r2SCAN meta-GGA predicts that CaNi2RhGa4 (space group R-3m, rhombohedral) has a Ga 4p electron count per atom (filled states) of 2.4 and an occupied Ga 4p band centre relative to EF of -3.45 eV.